{"formula": "TaFe4Ni", "sg": "F-43m", "xc": "DFT-r2SCAN", "B_0 [GPa]": 187}